First-principles data

Q: What does GGA-PBEsol give for the band of the symmetric Si-O stretch of OH bonded to Si (mixed with the motion of the slab's own bonds; one mode per cell) at the reacting site after the step O-H* + SiMe3Cl → O-SiMe3* + HCl on a-SiO$_{2}$ (4.1 OH/nm²) (1.5 nm² cell) (remark: such values missed their lab check in r2SCAN+rVV10; one small patch, and a learned potential made the glass; the product may have lower forms)?
A: The harmonic vibrational frequency is 877 cm^-1.

Task: estimate the ωB97X-D3(BJ) result for gaseous NHCl⁺ (triplet, cation of: chlorohydridonitrogen) (remark: a ground state's spin is unsure).
Answer: ω_1 (harmonic, 3 modes in ascending order) 840 cm^-1, ω_2 (harmonic, 3 modes in ascending order) 1106 cm^-1 and ω_3 (harmonic, 3 modes in ascending order) 3381 cm^-1

Task: estimate the PBEsol at r2SCAN's lattice result for C on Si's site next to interstitial H in beta-Si3N4 (space group P63/m) (charge -1, Cs symmetry, local vibrational mode: the 3rd highest of 4 found about its light atoms, a bend or wag of H across its bond to C) (remark: the defect has a further local mode, which wasn't calculated).
Answer: harmonic frequency 1341 cm^-1

Task: estimate the GGA-PBEsol result for the band of the Al-O stretch of O bonded to two Al and Hf (mixed with the skeletal bend at Al bonded to six O; one mode per cell) at the reacting site after the step HfCl4 → HfCl3* + Cl* on adsorbate-free α-Al$_{2}$O$_{3}$(0001) (1.4 nm² cell) (remark: such values missed their lab check in r2SCAN+rVV10; the product may have lower forms; less sure, as it couples to atoms that were held).
Answer: harmonic vibrational frequency 722 cm^-1

Task: estimate the r²SCAN result for N on O's site next to a vacancy of In in InGaZnO4 (space group P2/m) (Ga and Zn ordered in rows, charge +4, C1 symmetry, local vibrational mode: the 5th highest of 5, mostly of atoms other than the defect's N) (remark: its lab check passed, but had no case like this; the structure may be metastable in r2SCAN; may lie within the host's longitudinal optical band).
Answer: harmonic frequency 730 cm^-1 and harmonic LVM frequency (defect nitrogen as ¹⁵N instead of ¹⁴N) 728 cm^-1

Q: What does r²SCAN give for a vacancy–Si defect pair (VHf–SiHf) in monoclinic hafnia (space group P2$_{1}$/c) (charge -4, C1 symmetry, local vibrational mode: the 3rd highest of 3, mainly a stretch of O-Si) (remark: its lab check passed, but had no case like this; may lie within the host's longitudinal optical band)?
A: The harmonic frequency is 862 cm^-1, the harmonic frequency with the defect's ²⁸Si replaced by ³⁰Si is 856 cm^-1 and the ω$_{harm}$ (¹⁶O→¹⁸O, one O at 1.66 Å from defect Si) is 834 cm^-1.

Q: What does ωB97X-D3(BJ) give for gaseous Re(O)H⁺ (doublet, cation of: hydridooxorhenium) (remark: a ground state's spin is unsure)?
A: The ω_1 (harmonic, 3 modes in ascending order) is 699 cm^-1, the ω_2 (harmonic, 3 modes in ascending order) is 1223 cm^-1 and the ω_3 (harmonic, 3 modes in ascending order) is 2224 cm^-1.

Task: estimate the r2SCAN+rVV10 result for the band of the bend of SiH bonded to three Si (6 modes per cell) at the reacting site before the step SiHCl3(g) → SiHCl2* + Cl* (at two bonded surface atoms (bare Si and bare Si)) on H-terminated Si(110) (apart from the reaction site) (1.3 nm² cell).
Answer: intensity-weighted average harmonic wavenumber 624 cm^-1 and harmonic wavenumber after deuteration (H → D) 465 cm^-1

Task: estimate the HSE06 at r2SCAN's lattice result for N on O's site next to a vacancy of La in rhombohedral LaAlO3 (space group R-3c) (charge +2, C1 symmetry, local vibrational mode: the highest of 3 found about its light atoms) (remark: its lab check passed, but had no case like this; the structure may be metastable in r2SCAN; further local modes may be missing).
Answer: harmonic frequency 1342 cm^-1

Task: estimate the PBEsol at r2SCAN's lattice result for N on O's site next to interstitial H in Si2N2O (space group Cmc21) (charge 0, Cs symmetry, local vibrational mode: the 2nd highest of 2, a bend or wag of H across its bond to N) (remark: may lie within the host's longitudinal optical band).
Answer: harmonic frequency 1192 cm^-1

Task: estimate the rev-vdW-DF2 result for the band of the symmetric N-H stretch of weakly hydrogen-bonded NH2 bonded to Al (3 modes per cell) at the reacting site before the step N-H* + Hf(NEtMe)4 → N-Hf(NEtMe)3* + HNEtMe on NH$_{2}$/H-terminated AlN(10$\bar{1}$0) (one NH$_{2}$ on each surface Al, one H on each surface N) (0.9 nm² cell).
Answer: intensity-weighted average harmonic wavenumber 3331 cm^-1

Q: What does r²SCAN give for a Mg–B defect pair (MgGa–BGa) in wurtzite gallium nitride (charge -1, C1 symmetry, local vibrational mode: the 6th highest of 8, in a phonon gap) (remark: its lab check passed, but had no case like this)?
A: The harmonic frequency is 468 cm^-1 and the harmonic wavenumber ν̃ after ¹¹B → ¹⁰B isotope substitution of the defect boron atom is 472 cm^-1.

Task: estimate the HSE06 at r2SCAN's lattice result for a H–H defect pair (H$_{i}$–H$_{i}$) in zircon-type hafnium silicate (charge -2, C2 symmetry, local vibrational mode: the 3rd highest of 4, shared by the defect's H and H).
Answer: harmonic frequency 1373 cm^-1

Q: What does ωB97X-D3(BJ) give for gaseous NiOI (name: iodooxonickel)?
A: The ω_1 (harmonic, 4 modes in ascending order) is 83 cm^-1, the ω_2 (harmonic, 4 modes in ascending order) is 83 cm^-1, the ω_3 (harmonic, 4 modes in ascending order) is 254 cm^-1 and the ω_4 (harmonic, 4 modes in ascending order) is 421 cm^-1.

Q: What does r²SCAN give for N on S's site next to interstitial H in 2H-MoS2 (space group P63/mmc) (2H polytype, at the measured lattice, charge 0, C3v symmetry, local vibrational mode: the 5th highest of 5, mostly of atoms other than the defect's H and N, in a phonon gap) (remark: its lab check passed, but had no case like this)?
A: The harmonic frequency is 249 cm^-1.

Task: estimate the PBEsol at r2SCAN's lattice result for a H–C defect pair (H$_{i}$–C$_{O}$) in HZO (space group Pc) (polar orthorhombic phase, Hf and Zr in alternate (001) planes, charge +3, at a 3-fold site of O, C1 symmetry, local vibrational mode: the highest of 5, mainly a stretch of C-H) (remark: the structure may be metastable in r2SCAN).
Answer: harmonic frequency 2870 cm^-1

Task: estimate the PBEsol at r2SCAN's lattice result for a Ti–B defect pair (TiMg–BMg) in rocksalt magnesium oxide (charge +2, C1 but nearly Cs symmetry, local vibrational mode: the 2nd highest of 4) (remark: its lab check passed, but had no case like this).
Answer: harmonic frequency 1134 cm^-1

Q: What does r²SCAN give for a N–Ge defect pair (NO–GeLa) in hexagonal lanthana (charge +2, at a 4-fold site of O, C1 symmetry, local vibrational mode: the 2nd highest of 3 found about its light atoms) (remark: its lab check passed, but had no case like this; further local modes may be missing)?
A: The harmonic frequency is 674 cm^-1 and the harmonic LVM frequency (defect nitrogen as ¹⁵N instead of ¹⁴N) is 671 cm^-1.

Q: What does r²SCAN give for the B interstitial (B$_{i}$) in cubic diamond (carbon) (charge +1, Cs but nearly C2v symmetry, local vibrational mode: the 2nd highest of 2) (remark: the structure may be metastable in r2SCAN)?
A: The harmonic frequency is 1523 cm^-1, the harmonic wavenumber ν̃ after ¹¹B → ¹⁰B isotope substitution of the defect boron atom is 1556 cm^-1 and the ω$_{harm}$ (one ¹²C → ¹³C, 1.44 Å from defect B) is 1503 cm^-1.

Q: What does r²SCAN give for interstitial F next to interstitial H in bixbyite In2O3 (space group Ia-3) (charge 0, C1 symmetry, local vibrational mode: the 2nd highest of 6, a bend or wag of H across its bond to O)?
A: The harmonic frequency is 978 cm^-1 and the ω$_{harm}$ (¹⁶O→¹⁸O, one O at 0.98 Å from defect H) is 976 cm^-1.

Task: estimate the r²SCAN result for an O–C defect pair (O$_{i}$–C$_{Si}$) in 4H-silicon carbide (4H polytype, charge 0, C1 symmetry, local vibrational mode: the 5th highest of 6, in a phonon gap) (remark: its lab check passed, but had no case like this).
Answer: harmonic frequency 666 cm^-1, harmonic wavenumber after ¹⁶O → ¹⁸O isotopic substitution of the defect's oxygen 665 cm^-1 and harmonic frequency with ¹³C substituted for ¹²C at the defect C atom 662 cm^-1

Q: What does r²SCAN give for a H–F defect pair (H$_{i}$–F$_{O}$) in zircon-type ZrSiO$_{4}$ (charge -1, C1 symmetry, local vibrational mode: the 3rd highest of 4, a bend or wag of H across its bond to Si, in a phonon gap) (remark: its lab check passed, but had no case like this; a nearby empty level may soften the modes too much)?
A: The harmonic frequency is 831 cm^-1.

Task: estimate the GGA-PBEsol result for the band of the N-H stretch of NH bonded to N and two Ru (one mode per cell) at the reacting site after the step N2H4 → NHNH2* + H* (N2H4 dissociates at a bond to H) on bare Ru(0001) (1.0 nm² cell) (remark: such values missed their lab check in r2SCAN+rVV10; the product may have lower forms).
Answer: harmonic vibrational frequency 3326 cm^-1

Q: What does GGA-PBEsol give for an O–H defect pair (O$_{i}$–H$_{i}$) in diamond-cubic germanium (space group Fd$\bar{3}$m) (at the measured lattice, charge +1, C2 symmetry, local vibrational mode: the 2nd highest of 5, a bend or wag of H across its bond to O)?
A: The vibrational wavenumber in the harmonic approximation using a cell with 64 sites and a single k point is 1019 cm^-1.

Q: What does ωB97X-D3(BJ) give for gaseous IrCl3⁻ (doublet, anion of: iridium trichloride) (remark: a ground state's spin is unsure)?
A: The ω_1 (harmonic, 6 modes in ascending order) is 66 cm^-1, the ω_2 (harmonic, 6 modes in ascending order) is 100 cm^-1, the ω_3 (harmonic, 6 modes in ascending order) is 129 cm^-1, the ω_4 (harmonic, 6 modes in ascending order) is 343 cm^-1, the ω_5 (harmonic, 6 modes in ascending order) is 345 cm^-1 and the ω_6 (harmonic, 6 modes in ascending order) is 390 cm^-1.

Task: estimate the PBEsol at r2SCAN's lattice result for an O–H defect pair (O$_{i}$–H$_{i}$) in monoclinic gallium(III) oxide (charge +1, at a 3-fold site of O, C1 symmetry, local vibrational mode: the 3rd highest of 4, mainly a stretch of O-O) (remark: its lab check passed, but had no case like this).
Answer: vibrational wavenumber in the harmonic approximation using a cell with 80 sites and a single k point 1029 cm^-1